First-principles data

Experiment gives Cs2S (Pnma) a formation enthalpy of -359.8 kJ/mol (single crystal, 298 K). According to HSE06+D3, Cs2S [P-3m1] has a formation energy from the elements of -1.12 eV atom⁻¹.
According to r2SCAN+rVV10, PbYBiZrO6 [P1] has a formation energy from the elements of -2.69 eV atom⁻¹.
Experiment gives GaAs (F-43m) a formation enthalpy of -17 kcal/mol, or -0.369 eV/atom (298 K). At the r2SCAN level, wurtzite GaAs [P63mc] shows a formation energy from the elements of -0.44 eV atom⁻¹.
At the r2SCAN level, CuInHfS3 [Cmcm] shows a magnetic moment of 0.00 Bohr magnetons per atom.